First-principles data

KCuTiN2 (P-4m2), ε_biax = -0.5% in the (001) plane by DFT (LDA) => mean electron mass 0.85 m_e
AlCu2InO4 (P2/m), in the unit cell of ScCu2InO4 by LAK => mean electron mass 0.54 m_e